{"formula": "the reaction Ru(chd)(CO)3* → Ru(chd)(CO)2* + CO* on Ru(10-15)", "case": "chd: 1,3-cyclohexadiene", "xc": "r2SCAN+rVV10//rev-vdW-DF2", "remark": "this method puts whole depositions too far uphill", "reaction energy (each species adsorbed separately) [eV]": -1.51}
{"formula": "trigonal Ta2C", "sg": "P-3m1, no. 164", "case": "Ta-site vanadium", "xc": "r2SCAN", "remark": "not checked against measurements", "solution energy (against bulk V and bulk Ta) [eV]": 0.51}
{"formula": "post-reaction complex for the gas-phase ligand metathesis Mo(CH3)Cl4 + Al(CH3)3 → Mo(CH3)2Cl3 + Al(CH3)2Cl", "case": "doublet", "xc": "ωB97X-D3(BJ)", "entropy at 298 K and 1 bar relative to the separated reactants [J/(mol K)]": -202.3, "Cl-Al distance (additional bond between the two reactants) [Å]": 2.30, "Cl-Al Mayer bond order (additional bond between the two reactants)": 0.59, "total Hirshfeld charge on the first reactant's atoms [e]": 0.04, "net spin population on the first reactant's atoms": 0.99}
{"formula": "α-cristobalite SiO2(101) with a single-silanol density of 4.9 nm⁻²", "case": "reaction O-Mg(C5H5)* + H2O2 → O-Mg(OOH)* + CpH (co-reactant's ligand exchange; following O-H* + MgCp2 → O-Mg(C5H5)* + CpH; the grafted Mg is bonded to one O and one OH of the surface), 1.63 nm² cell", "xc": "r2SCAN+rVV10", "zero-point correction to the activation barrier (from the adsorbed state) [eV]": -0.14, "zero-point correction to the transition-state energy (relative to the separated reactants) [eV]": -0.08, "zero-point correction to the adsorption energy before reaction [eV]": 0.06, "zero-point correction to the reaction energy (from the separated reactants to the separated products) [eV]": 0.01}
{"formula": "Co diffusion along the coincidence interface of Cu(111) with two sheets of graphene", "case": "matched at 12:13 surface cells, rotated by 16.1°, graphene strained by -1.5% and -1.5%", "xc": "RPBE+D4", "remark": "the same calculation in r2SCAN missed its lab check; an idealized interface; its electronic state is unsure; its dispersion energy is unsure", "energy of the Co interstitial or interstitialcy above the most stable state of Co there [eV]": 1.19}
{"formula": "4H-SiC", "case": "Mg–C complex (Mg_Si–C_i), 4H polytype, charge -1, spin 1/2, on the quasi-cubic site of Si, about Cs symmetry, nucleus: Si with 5 C at 1.85 to 1.95 Å, 1.95 Å from the atom with the most spin", "xc": "PBEsol on HSE06 geometries", "remark": "the isotropic part lacks core polarization", "isotropic ²⁹Si hyperfine coupling a [MHz]": 14.1, "axial ²⁹Si hyperfine coupling b (A∥ = a + 2b) [MHz]": -2.14}
{"formula": "zinc-blende CdTe", "case": "Cd-site In, in its lowest form at each charge", "xc": "r2SCAN", "remark": "not checked against measurements", "isotropic principal value of the elastic dipole (positive if it expands the crystal) (charge +1, Fermi level at the valence band top) [eV]": 1.8}
{"formula": "AlSb (F-43m) with Mg on 6.25% of the Al sites (1.1×10²¹ cm⁻³)", "case": "periodic array of neutral dopants, at the undoped r2SCAN+rVV10 lattice, no spin-orbit coupling", "xc": "HSE06 on r2SCAN geometries", "remark": "not checked against measurements", "Fermi level below the valence band edge [eV]": 0.248, "Fermi level below the conduction band edge [eV]": 1.950}
{"formula": "gaseous SnMe3(CH2SiMe3)", "case": "name: trimethyl(trimethylsilylmethyl)tin", "xc": "binary-encounter-Bethe (BEB) theory on G0W0 levels//ωB97X-D3(BJ)", "remark": "this method missed its lab check", "peak total electron-impact ionization cross section [Å²]": 30.6}
{"formula": "pristine β-Si3N4(0001)", "case": "F atom (bonded to C, and to Si of the surface) of intact adsorbed CHF3, coverage 0.67 per nm²", "xc": "r2SCAN ΔSCF on r2SCAN+rVV10 geometries", "remark": "not checked against measurements; the surface is metastable, as it has a lower form; at best metastable, as a reacted form is lower", "initial-state part of the F 1s shift (relative to F bonded to C in gaseous CHF3) [eV]": 1.97}
{"formula": "amorphous In-Ga-Zn oxide (In:Ga:Zn = 1:4:1)", "case": "O atom (bonded to 3 Ga; 2.73 Å from the defect) at an O vacancy with one H 3.1 Å away (charge -1; as H on metal; the missing O was bonded to 3 Ga; the metals nearest to the vacant site are Ga at 1.6 Å, Ga at 2.3 Å, Ga at 2.6 Å, Ga at 3.0 Å and Zn at 3.2 Å)", "xc": "LAK on r2SCAN geometries", "remark": "such values missed their lab check; a learned potential made the glass; it may ionize in a larger cell; metals trap two of the electrons, and in HSE06 such forms are almost never as stable as charge +1; includes a lasting rearrangement of the glass", "quadrupole coupling C_Q of ¹⁷O [MHz]": 5.34}
{"formula": "an extra La atom in amorphous ZrO2", "case": "charge +3, mean over cells", "xc": "DD-PBE0 on r2SCAN geometries", "remark": "not checked against measurements; a learned potential made the glass; a lower path may be missing", "barrier to migrate 10 Å from its lowest site [eV]": 6.09}